First-principles data

isolated Mo adatom on an unsupported hBN monolayer
functional: rev-vdW-DF2
remark: not checked against measurements
zero-charge defect formation energy, bcc molybdenum metal reservoir: 6.50 eV

Si on Te's site in free-standing monolayer 2H-MoTe2
functional: rev-vdW-DF2
remark: a lower bound, as the guest's own compounds aren't counted; not checked against measurements
E^f(q = 0) at the Mo-rich limit, Si chemical potential set by bulk Si in the diamond structure: 1.18 eV
E^f(q = 0) at the Te-rich limit, Si chemical potential set by bulk Si in the diamond structure: 1.44 eV

isolated cobalt adatom on an unsupported 2H-WSe₂ monolayer
functional: r2SCAN+rVV10
remark: not checked against measurements
formation energy in the 0 charge state from hcp Co: 3.18 eV

substitutional defect In_Se in an unsupported 2H-MoSe₂ sheet one monolayer thick
functional: rev-vdW-DF2
remark: a lower bound, as the guest's own compounds aren't counted; not checked against measurements
formation energy of the neutral defect (Mo-rich, In from solid In): 1.79 eV
formation energy of the neutral defect (Se-rich, In from solid In): 2.72 eV

adatom of O on free-standing monolayer WS2 (2H) under 2% biaxial compression
functional: rev-vdW-DF2
remark: not checked against measurements
formation energy for charge state q = 0, with O₂ gas as the source: -0.39 eV

substitutional Mo on the Zr site in freestanding 1T-ZrS₂ monolayer
functional: r2SCAN+rVV10
remark: not checked against measurements
formation energy when neutral (from bcc Mo and hcp Zr): 4.11 eV

substitutional defect C_Te in an unsupported GaTe sheet one monolayer thick
functional: rev-vdW-DF2
remark: a lower bound, as the guest's own compounds aren't counted; not checked against measurements
formation energy of the defect in its neutral state, Ga-rich, with C from graphite: 3.16 eV
formation energy of the defect in its neutral state, Te-rich, with C from graphite: 3.74 eV

a vacancy of Se beside a vacancy of Se across the layer in free-standing monolayer 1T-SnSe2
functional: rev-vdW-DF2
remark: depends on the cell's size; not checked against measurements
uncharged defect formation energy with solid selenium as the reservoir: 1.28 eV
E_form of the neutral defect, Sn-rich: 0.47 eV
E_form of the neutral defect, Se-rich: 1.28 eV

substitutional defect Sn_In in an unsupported InSe sheet one monolayer thick
functional: HSE06
remark: a lower bound, as the guest's own compounds aren't counted; not checked against measurements
E_form (neutral, In-rich, α-Sn reservoir): 1.50 eV
E_form (neutral, Se-rich, α-Sn reservoir): 0.21 eV

S_P in free-standing monolayer phosphorene
functional: r2SCAN+rVV10
remark: not checked against measurements
formation energy when neutral (from α-S and black P): 0.80 eV
formation energy when neutral (with P from the monolayer itself and the rest from the elements): 0.89 eV

substitutional defect Cl_S in an unsupported 2H-MoS₂ sheet one monolayer thick
functional: HSE06
remark: not checked against measurements
formation energy for q = 0, chemical potentials from Cl₂ gas and α-S: 1.31 eV

Mo on Pt's site in free-standing monolayer 1T-PtSe2
functional: r2SCAN+rVV10
remark: a lower bound, as the guest's own compounds aren't counted; not checked against measurements
neutral defect formation energy (Pt-rich, Mo from bcc Mo): 0.62 eV
neutral defect formation energy (Se-rich, Mo from bcc Mo): -0.44 eV

substitutional P on the S site in freestanding 1T-HfS₂ monolayer
functional: HSE06
remark: not checked against measurements
formation energy when neutral (from black P and α-S): 3.12 eV

Pt on Pd's site in free-standing monolayer PdSe2 (pentagonal)
functional: r2SCAN+rVV10
remark: a lower bound, as the guest's own compounds aren't counted; not checked against measurements
defect formation energy in the neutral charge state, Se-rich limit, bulk fcc Pt as the Pt reservoir: -0.54 eV
defect formation energy in the neutral charge state, Pd-rich limit, bulk fcc Pt as the Pt reservoir: -0.03 eV

free-standing GaSe monolayer with an O adatom
functional: rev-vdW-DF2
remark: the same atoms are lower as another defect; not checked against measurements
formation energy for charge state q = 0, with O₂ gas as the source: -0.30 eV

Re on W's site in free-standing monolayer WSi2N4
functional: rev-vdW-DF2
remark: depends on the cell's size; not checked against measurements
neutral defect formation energy referenced to hcp Re and bcc W: 2.56 eV